Formula  System  Functional  Bader charge of the reacting Ru atom at the transition state [e]  Bader charge of the reacting C atom at the transition state [e]  Bader charge of the reacting H atom at the transition state [e]
clean Ru(0001)  reaction Hf(NMe2)4 → C8H23HfN4* + H* (by C-H scission; Hf(NMe2)4 = tetrakis(dimethylamido)hafnium) at a full inhibitor layer of p-toluidine (bound by toluidine → C7H8N* + ½ H2; 1.9 per nm²), less one molecule per cell,, 1.57 nm² surface unit cell  r2SCAN+rVV10  0.06  0.20  -0.04